DFT results

| formula | space group | theory | remark | result |
|---|---|---|---|---|
| Hg3Al3Sb3SO2 | Cm | DFT-LDA | doubtful: the gap is so narrow that the bands may be inverted | directionally averaged hole effective mass (harmonic mean) 0.314 m0 |
| Ca$_{2}$F$_{6}$Zn | P$\bar{3}$m1, trigonal | GGA-PBEsol | doubtful | directionally averaged hole effective mass (harmonic mean) 2.136 m0 |
| Cs$_{2}$Pb$_{2}$S$_{2}$Se$_{2}$Sr | C2/m, monoclinic | mTASK | - | directionally averaged hole effective mass (harmonic mean) 1.728 m0 |
| Cs$_{2}$O$_{8}$PbS$_{2}$ | R$\bar{3}$m, rhombohedral | GGA-PBEsol | - | directionally averaged hole effective mass (harmonic mean) 2.814 m0; G$_{H}$ 10.95 GPa; VRH Young's modulus 29.26 GPa; elastic constant C$_{11}$ 54.58 GPa; elastic constant C$_{12}$ 37.97 GPa; elastic constant C$_{13}$ 16.88 GPa |
| Ba$_{3}$Bi$_{4}$Cu$_{2}$Mg$_{2}$ | P$\bar{3}$m1, trigonal | TASK | - | directionally averaged hole effective mass (harmonic mean) 0.069 m0 |
| CuGa3P2Se2 | P-4m2 | DFT-LDA | - | directionally averaged hole effective mass (harmonic mean) 0.178 m0; G$_{H}$ 40.85 GPa; VRH Young's modulus 105.7 GPa; elastic constant C$_{11}$ 149.3 GPa; elastic constant C$_{12}$ 39.95 GPa |
| Cd$_{2}$MgSe$_{4}$Zn | P3m1, trigonal | OFR2 | - | directionally averaged hole effective mass (harmonic mean) 0.340 m0 |
| S$_{6}$Sn$_{2}$Ti | C2/m, monoclinic | r²SCAN+rVV10 | - | directionally averaged hole effective mass (harmonic mean) 0.694 m0 |
| CrCu$_{2}$S$_{4}$ | I$\bar{4}$2m, tetragonal | M11-L | - | directionally averaged hole effective mass (harmonic mean) 0.810 m0 |
| MgTlAsCl6 | P312 | rVV10+SOC | - | directionally averaged hole effective mass (harmonic mean) 1.697 m0; G$_{H}$ 7.97 GPa; VRH Young's modulus 21.35 GPa; elastic constant C$_{11}$ 44.52 GPa; elastic constant C$_{12}$ 25.08 GPa |
| Al$_{2}$S$_{4}$Sr | I422, tetragonal | DFT-LDA | - | directionally averaged hole effective mass (harmonic mean) 1.364 m0 |
| Rb2K2OBr2 | I4/mmm | GGA-PBEsol | doubtful | directionally averaged hole effective mass (harmonic mean) 1.484 m0 |
| AlOPSeTe$_{2}$ | P1, triclinic | r²SCAN | - | directionally averaged hole effective mass (harmonic mean) 1.129 m0; maximum zone-centre vibrational frequency of the computational cell 946.3 cm⁻¹; mixing enthalpy with respect to P1 AlPOSe$_{3}$ and P1 AlPOTe$_{3}$ 5.191 meV atom⁻¹ |
| As$_{2}$Ba$_{2}$Sr | P$\bar{3}$m1, trigonal | GLLB-SC | - | directionally averaged hole effective mass (harmonic mean) 0.491 m0 |
| AlIn$_{2}$N$_{5}$Sc$_{2}$ | R$\bar{3}$m, rhombohedral | DFT-LDA | - | directionally averaged hole effective mass (harmonic mean) 0.645 m0 |
| In$_{4}$S$_{3}$Te | Pm, monoclinic | TASK | - | directionally averaged hole effective mass (harmonic mean) 0.489 m0 |
| Br$_{6}$Na$_{2}$Pt | R$\bar{3}$, rhombohedral | rVV10 | doubtful | directionally averaged hole effective mass (harmonic mean) 3.437 m0 |
| N$_{4}$Sc$_{2}$SnZn | Pm, monoclinic | r²SCAN | doubtful | directionally averaged hole effective mass (harmonic mean) 1.648 m0 |
| MgNb$_{2}$O$_{6}$ | Amm2, orthorhombic | r²SCAN+D3(BJ) | doubtful | directionally averaged hole effective mass (harmonic mean) 2.464 m0 |
| As$_{3}$S$_{6}$Sc | R3m, rhombohedral | TASK | - | directionally averaged hole effective mass (harmonic mean) 0.935 m0 |
| Cl$_{4}$K$_{2}$Yb | I4/mmm, tetragonal | HSE | doubtful | directionally averaged hole effective mass (harmonic mean) 9.290 m0 |
| CsSScTe | R3m, rhombohedral | WC | - | directionally averaged hole effective mass (harmonic mean) 0.325 m0 |
| In2Al5Sb7 | R3m | optB88-vdW | - | directionally averaged hole effective mass (harmonic mean) 0.156 m0 |
| CuSSeY | Cmm2, orthorhombic | r²SCAN+SOC | - | directionally averaged hole effective mass (harmonic mean) 1.014 m0 |